Computed values

Ca2LaTaO6 (R-3), -1.6% biaxial strain in the (0001) plane by HSE → theoretical min. direct gap 5.531 eV